With SevenNet-l3i5 (machine-learned potential), we obtain for wurtzite aluminium antimonide (under biaxial strain of -1% in the (11-20) plane) an energy relative to the unstrained cell of 1.377 meV/atom and a mean in-plane stress, positive in tension of -0.735 GPa. With LDA+U, we obtain for orthorhombic TiBrCl [Imma] (remark: doubtful: it includes the strain energy of another functional's geometry) an energy relative to the P4/nmm order of -2.382 meV/atom. Calculations on rhombohedral manganous oxide (MnO) [R-3m] (under biaxial strain of -0.5% in the (0001) plane) with WC yield a net moment of 0.00 μB per atom. With DFT-PBEsol, we obtain for tetragonal Ni9PtPdMn [P4mm] a density of 10.78 g/cm³, a mean distance to the nearest neighbour of 2.499 Å, a lattice constant a of 3.566 Å, a lattice constant c of 10.71 Å and a mean distance from the Pd site to its 12 nearest neighbours of 2.537 Å.